Simulation summary

We ran PBE0-D3(BJ)//ωB97X-D3(BJ) on an intermediate of the gas-phase ligand exchange WO2Cl2 + Al(N(CH3)2)3 → WO2(N(CH3)2)Cl + Al(N(CH3)2)2Cl (singlet, with both the old and the new bonds) (remark: not checked against measurements) and found that its enthalpy at 298 K relative to the separated reactants is -143.6 kJ/mol. We ran HSE06 on r2SCAN geometries on an In atom (bonded to 5 O; 2.74 Å from the defect) at interstitial H (charge +1; as a hydroxyl; nearest metals Ga at 2.6 Å, Zn at 2.6 Å, In at 2.7 Å, In at 2.7 Å and In at 2.7 Å) in non-crystalline In–Ga–Zn oxide with [In]:[Ga]:[Zn] = 2:3:1 (remark: such values missed their lab check, which had only other elements; a learned potential made the glass; the structure isn't a minimum in HSE06; includes a lasting rearrangement of the glass) and found that its quadrupole coupling C_Q of ¹¹⁵In is 247 MHz. We ran PBEsol on the band of the antisymmetric Ge-H stretch of GeH3 bonded to Si (2 modes per cell) at the reacting site after the step Ge2H6(g) → GeH3* + GeH3* (at the two atoms of one dimer (bare Si and bare Sn)) on otherwise hydrogen-saturated 2×1 silicon (001) surface (2.4 nm² cell) (remark: not checked against measurements; the product may have lower forms) and found that its infrared intensity (per cell, field normal to the surface) is 8.7 km/mol. When cleavage of the Si–O bond of Si(OSiH3)(CH3)2–OSiH3, a molecular model of a low-κ organosilicate dielectric, by HF together with H3PO4 in water (3 further explicit waters, etchant at 1 mol/L, its parts already together, associative path) is calculated with B3LYP-D4/C-PCM (remark: this method missed its lab check), the Gibbs energy rise at 25 °C (between the two points that set ωB97M-V's barrier) is 90.6 kJ/mol. When the Si(OH)3–AsH2 cluster model of As-doped silicon with its Si–As bond cleaved by HF2⁻ in aqueous solution (3 further explicit waters, etchant at 1 mol/L, associative path) is calculated with r2SCAN-D4/SMD//B3LYP-D4 (remark: this method missed its lab check), the Gibbs energy of the second intermediate relative to the separated reactants (with the bond broken and a new group on the center, 25 °C) is -3.7 kJ/mol and the Gibbs energy of the third transition state relative to the separated reactants (H transfer, 25 °C) is -7.4 kJ/mol. We ran ωB97M-V//ωB97X-D3(BJ) on vapor-phase HCOOH addition to MoO2Cl2 producing MoO(HCOO)(OH)Cl2 (remark: not checked against measurements) and found that its activation enthalpy at 298 K (from separated reactants, singlet path) is 10.8 kJ/mol. When an O atom (neighbours In at 2.03 Å (which has 4 O), In at 2.05 Å (4 O), In at 2.17 Å (6 O); 2.59 Å from the defect) at an O vacancy (charge +2; the missing O was bonded to 4 In; nearest metals In at 2.4 Å, In at 2.5 Å, In at 2.5 Å, In at 2.7 Å and Zn at 3.5 Å) in indium zinc oxide (amorphous, 2 In per 1 Zn) is calculated with r2SCAN with half a core hole (remark: such values missed their lab check; a learned potential made the glass), the shift of the onset of the O K-edge absorption (relative to the same atom without the defect) is -0.31 eV and the shift of the centroid of the O K-edge absorption (relative to the same atom without the defect) is -0.12 eV. We ran HSE06 on an Y–La defect pair (Y_Zr–La_Zr) in zircon-type ZrSiO4 (charge 0, spin 1, about C1 symmetry, nucleus: O with 1 Si at 1.60 Å, 1 Y at 2.29 Å and 1 La at 2.40 Å, 5.61 Å from the atom with the most spin) (remark: the defect's images may have set the spin's place) and found that its principal ¹⁷O hyperfine value (smallest in size) is 19.9 MHz, its principal ¹⁷O hyperfine value (middle in size) is 20.4 MHz, its principal ¹⁷O hyperfine value (largest in size) is -68.3 MHz and its core-polarization part of the isotropic ¹⁷O hyperfine coupling is 25.0 MHz. When polar orthorhombic (Pca21) ZrO2 with Sc on 6.25% of the cation sites and W on 3.12% of the cation sites (stress-free, one quasi-random Zr29Sc2WO64 cell, uniform polarization reversal through the tetragonal structure) is calculated with r2SCAN+rVV10 (remark: this method missed its lab check; real films switch at far lower fields), the intrinsic coercive field from the path's steepest slope (forward) is 9.4 MV/cm and the intrinsic coercive field from the path's steepest slope (backward) is 10.0 MV/cm. We ran HSE06 ΔSCF on r2SCAN+rVV10 geometries on a Si atom (in Cl2Si; bonded to 2 Cl, and to 2 O of the surface) of the adsorbed product of the step SiCl3* → SiCl2* + Cl* (earlier: Si2Cl6 dissociates at its bond to SiCl3; SiCl3 = trichlorosilyl) on adsorbate-free wurtzite-type ZnO(10-10) (coverage 0.75 per nm²) (remark: its lab check passed, but had no case like this; the product may have lower forms) and found that its core-level Si 2p3/2 binding energy (from the vacuum level of the adsorbate-free surface, calibrated to one measured line) is 108.13 eV. When those unreacted O-H bonds that were held in place (2 per cell) around the step O-H* + MoO2Cl2 → O-MoO2Cl* + HCl on (10-10) face of AlN whose topmost Al atoms each carry one OH and whose topmost N atoms each carry one H (0.9 nm² cell) is calculated with finite-field PBEsol (remark: not checked against measurements; each bond is taken as a local mode), the summed infrared intensity of their stretches (before the step, field normal to the surface) is 21 km/mol. When GaAs(110) slab, initially bare, with H surface coverage of 4.4 atoms per square nanometre (1.35 nm² cell) is calculated with r2SCAN+rVV10 (remark: this method missed its lab check on level shifts), the shift of the vacuum level from the unmodified surface (against the potential deep in the slab) is -0.15 eV. When a Pb substitutional on Si (Pb_Si) in quartz (SiO2) (space group P3_221) (charge -1, spin 1/2, about C1 symmetry, nucleus: O with 1 Si at 1.58 Å and 1 Pb at 2.10 Å, 2.1 Å from the atom with the most spin) is calculated with r2SCAN on HSE06 geometries (remark: in a test radical the isotropic part was over 25% off the all-electron value), the isotropic ¹⁷O hyperfine coupling a is -72.5 MHz and the axial ¹⁷O hyperfine coupling b (A∥ = a + 2b) is -17.7 MHz. When gaseous Pt(OH)(dmap) (name: (1-dimethylamino-2-propoxo)(hydroxo)platinum) is calculated with ωB97X-D3(BJ), the Hirshfeld charge on the Pt atom is 0.27 e, the Hirshfeld charge on the hydroxo ligand is -0.26 e and the Hirshfeld charge on the 1-dimethylamino-2-propoxo ligand is -0.01 e. We ran HSE06 on r2SCAN geometries on Na-doped CdTe (F-43m, 4.5×10²⁰ cm⁻³, 3.12% of Cd sites substituted) (periodic array of neutral dopants, at the undoped r2SCAN+rVV10 lattice, no spin-orbit coupling) (remark: not checked against measurements) and found that its shift of the valence band edge on doping (aligned at the host's cores) is 0.056 eV, its spectral weight kept by the valence band edge is 98 %, its share of the valence band edge on Na is 0.1 %, its shift of the conduction band edge on doping (aligned at the host's cores) is 0.095 eV, its spectral weight kept by the conduction band edge is 96 % and its share of the conduction band edge on Na is 0.2 %. We ran rev-vdW-DF2 on outward diffusion of N at the stepped Rh(211) surface (the most weakly bound atom of an adsorbed layer of 9.9 N atoms/nm² (7 per cell), with the others left on the surface, from its most stable site 2.15 to 4.3 Å deep to that up to 2.15 Å deep) (remark: not checked against measurements; metastable, as a structure with another adatom moved lies lower; a whole plane shifted sideways, so it may depend on the slab's size) and found that its overall barrier (without zero-point energy) is 0.94 eV, its zero-point correction to the barrier is -0.03 eV and its rate prefactor (300 °C) is 8.8e+12 s⁻¹. When a surface Zr atom (bonded to 6 O, and to N of the adsorbate; 1.6 Å below the adsorbate-free surface's top heavy atom) beside intact adsorbed 1,2,4-triazole on hydroxyl-covered monoclinic ZrO2(-111) with a bridging OH density of 4.5 × 10¹⁴ cm⁻² (coverage 0.75 per nm²) is calculated with HSE06 ΔSCF on r2SCAN+rVV10 geometries (remark: its lab check passed, but had no case like this; less sure for a transition metal in a compound), the core-level Zr 3d5/2 binding-energy shift (relative to the substrate's own line) is -0.23 eV. When the gas-phase ion-pair formation e⁻ + Y(NH2)(NMe2)2 → Y(NH2)(NMe2)⁺ + NMe2⁻ + e⁻ is calculated with CCSD(T)//ωB97X-D3(BJ) (remark: not checked against measurements), the thermochemical threshold energy at 0 K is 8.49 eV. When the etch reaction PdCl2(s) + 2 C2H6(g) → Pd(C2H5)2(g) + 2 HCl(g) of bulk crystalline PdCl2 (space group Pnnm) is calculated with HSE06-D3(BJ)//r2SCAN+rVV10 (remark: only r2SCAN+rVV10 has a lab check's verdict), the overall reaction energy per atom removed is 4.34 eV. When an O atom (bonded to 2 In and 1 Ga; 3.09 Å from the defect) at an O vacancy holding two H (charge +2; as one H on metal and a hydroxyl; the missing O was bonded to 2 In and 1 Ga; nearest metals In at 2.0 Å, In at 2.1 Å, Ga at 2.8 Å, Ga at 3.0 Å and Ga at 3.4 Å) in amorphous In-Ga-Zn oxide (In:Ga:Zn = 3:2:1) is calculated with LAK on r2SCAN geometries (remark: such values missed their lab check; a learned potential made the glass), the quadrupole coupling C_Q of ¹⁷O is 4.47 MHz. When the reaction cyclo[C(CH2CH2)CHCHCHCH]* → cyclo[C(CHCH2)CHCHCHCH]* + H* on Al/Ru-terminated RuAl(110) is calculated with r2SCAN+rVV10//rev-vdW-DF2 (remark: the same calculation in rev-vdW-DF2 missed its lab check; the slab's lower magnetic state isn't used), the activation barrier from the adsorbed reactant is 0.17 eV. We ran ωB97M-V/SMD//B3LYP-D4 on the second transition state (TS2) of neutral aqueous hydrolysis of the Si–N bond in the Si3N4 cluster model SiF3–NHSiH3 (2 further explicit waters, in pure water, associative path; at this point: Si-O forms) and found that its Si-N Wiberg bond order (bond to the leaving group) is 0.76, its intrinsic atomic orbital charge on the central Si is 1.96 e, its intrinsic atomic orbital charge on the leaving N is -1.19 e and its Si-O Wiberg bond order (forming bond) is 0.11. We ran DD-PBE0 on HSE06 geometries on a H–Ti defect pair (H_i–Ti_Hf) in HfO2 (space group Pca2_1) (charge 0, spin 1/2, about C1 symmetry, nucleus: Hf with 7 O at 2.04 to 2.23 Å, 3.32 Å from the atom with the most spin) (remark: the electron may be partly the host's own) and found that its net spin on the atom (in its Voronoi cell) is 0.002 electrons. We ran r2SCAN+rVV10 on one Kr atom in a-Al2SiO5 (at one cell's bottleneck, in a ring of 3 Al, 3 Si and 6 O atoms, centred 2.19 Å from the nearest atom of the undisturbed glass, closest contact Kr to O 2.56 Å, at the transition state) (remark: a learned potential made the glass; bonds of the glass change) and found that its Bader charge of Kr is -0.01 e, its largest displacement of an atom of the glass is 1.00 Å, its strain energy of the glass is 1.27 eV and its strain energy that stays once the gas is removed is 0.28 eV.